DFT results

HSE06 run on defect chalcopyrite CdIn2Te4 (I-4), +0.8% uniaxial strain along [001] finished: calculated smallest direct gap = 1.545 eV [experiment: unstrained CdIn2Te4 (I-4): smallest direct gap = 1.25 eV (293 K, unpolarized, optical absorption)]
PBE0@PBE run on cubic double perovskite Cs2NaBiF6 finished: calculated smallest direct gap = 7.356 eV